Computed values

r2SCAN+U and HSE06 predicts that Ca2 O8 V3 in P6_3 has a largest thickness-shear coupling k² of 7.3 %, a highest transverse thin-film piezoelectric coefficient e31,f of 1.63 C/m² and a maximum energy harvesting figure of merit of 6.0 GPa. r2SCAN meta-GGA predicts that Ru1 Te2 Zr6 in P-62m has a cell volume per atom of 22 Å3/atom. HSE06 + spin-orbit coupling predicts that electrons as charge carriers in As2 Ba1 F8 in C2/m has a S at carrier concentration 1e+18 cm⁻³ and T = 600 K of -710 μV K⁻¹, a S at carrier concentration 1e+19 cm⁻³ and T = 600 K of -511 μV K⁻¹, a S at carrier concentration 1e+20 cm⁻³ and T = 600 K of -314 μV K⁻¹ and a S at carrier concentration 1e+21 cm⁻³ and T = 600 K of -127 μV K⁻¹. r2SCAN meta-GGA predicts that Ba1 Mg2 O8 P2 in R-3 (T = 300 K) has a phonon thermal conductivity along the a axis of 5.9 W/m·K, a phonon thermal conductivity along b of 5.9 W/m·K and a c-axis lattice thermal conductivity of 2.2 W/m·K.